* CuBa4O5 (space group No. 63): r²SCAN+rVV10 largest atomic moment 0.47 μB, magnetisation 0.00 T, lead of parallel spins over the best other order -71 meV per magnetic atom